First-principles data

InGa7Se5S3 (space group P3m1), neutral S vacancy (site 2 of 3), 48-atom cell
functional: r2SCAN+D3(BJ)
average nearest-neighbor outward relaxation at the defect site: -0.323 Å
largest displacement magnitude among host-lattice atoms: 0.324 Å

K₂P₃ (space group Fddd, no. 70), V_P× center (site 1 of 2), 40-atom cell
functional: DFT (r2SCAN)
average nearest-neighbor outward relaxation at the defect site: -0.787 Å
largest displacement magnitude among host-lattice atoms: 0.860 Å

MnZr₂Hf₆ (space group P-62m, no. 189), V_Hf× center (14-fold site), 27-atom cell
functional: DFT (r2SCAN)
remark: doubtful: a label or description may not fit the structure that was computed
average nearest-neighbor outward relaxation at the defect site: -0.350 Å

Al₂ZrSr₃O₉ (space group P-3m1, no. 164), V_Al× center, 45-atom cell
functional: DFT (r2SCAN)
average nearest-neighbor outward relaxation at the defect site: 0.159 Å
largest displacement magnitude among host-lattice atoms: 0.298 Å

NbW3S6Se2 (space group P3m1), neutral W vacancy (site 3 of 3), 48-atom cell
functional: r2SCAN+D3(BJ)
average nearest-neighbor outward relaxation at the defect site: -0.001 Å
largest displacement magnitude among host-lattice atoms: 0.144 Å

Al₅Cu₄Ru (space group Cm, no. 8), V_Al× center (next to 5 Al, 4 Cu and 2 Ru), 30-atom cell
functional: DFT (r2SCAN)
average nearest-neighbor outward relaxation at the defect site: -0.064 Å
largest displacement magnitude among host-lattice atoms: 0.276 Å

HfTa5C6 (space group P4/mmm), neutral Ta vacancy (site 1 of 3), 48-atom cell
functional: DFT (r2SCAN)
average nearest-neighbor outward relaxation at the defect site: 0.041 Å
largest displacement magnitude among host-lattice atoms: 0.088 Å

ordered Ga₀.₇₅Al₀.₂₅P (space group I2₁2₁2₁, no. 24), Ga_Al× center, 32-atom cell
functional: DFT (r2SCAN)
average nearest-neighbor outward relaxation at the defect site: -0.002 Å
largest displacement magnitude among host-lattice atoms: 0.004 Å

ZrTi4VN6 (space group P1), neutral V-on-Ti antisite (site 2 of 4), 36-atom cell
functional: DFT (r2SCAN)
average nearest-neighbor outward relaxation at the defect site: 0.006 Å
largest displacement magnitude among host-lattice atoms: 0.202 Å

Pd₉Ta₂Mg (space group P4/mmm, no. 123), Ta_Pd× center (site 3 of 4), 24-atom cell
functional: DFT (r2SCAN)
average nearest-neighbor outward relaxation at the defect site: 0.028 Å
largest displacement magnitude among host-lattice atoms: 0.074 Å

Y4Ir7Ge6 (space group Im-3m), neutral Ir-on-Y antisite, 34-atom cell
functional: DFT (r2SCAN)
average nearest-neighbor outward relaxation at the defect site: -0.087 Å
largest displacement magnitude among host-lattice atoms: 0.143 Å

Sn₃In₅Au₄ (space group Fmm2, no. 42), V_Au× center, 24-atom cell
functional: DFT (r2SCAN)
average nearest-neighbor outward relaxation at the defect site: -0.146 Å
largest displacement magnitude among host-lattice atoms: 0.186 Å